{"formula": "SiC", "sg": "F-43m, no. 216", "case": "niobium replacing silicon at the carbon core of the Lomer edge dislocation, Burgers vector 1/2⟨110⟩, line along ⟨110⟩, glide plane (001), core structure: 5/7 ring, one defect per 12.3 Å of line", "xc": "DFT-r2SCAN", "remark": "not checked against measurements; the crystal between the cell's cores is strongly sheared", "charge transition level ε(+1/0) at the dislocation core, relative to the bulk VBM [eV]": 1.14}
{"formula": "Si", "sg": "Fd-3m, no. 227", "case": "substitutional O on the Si site at the 90° Shockley partial dislocation, Burgers vector 1/6⟨112⟩, line along ⟨110⟩, glide plane (111), core structure: glide set, with the single-period reconstruction, one defect per 15.4 Å of line", "xc": "DFT-r2SCAN", "remark": "not checked against measurements", "Fermi level above the bulk VBM at which the defect in the bulk changes between charge states 0 and -1 [eV]": 0.55}